DFT results

* monoclinic hafnia, Pb_Hf defect, net magnetization 0 μB (q = 0), 1 μB (q = -1): DD-r2SCAN (remark: one charge is never the lowest (negative U); such values missed their lab check) emission linewidth at 0 K for electron capture by the 0 charge state 0.63 eV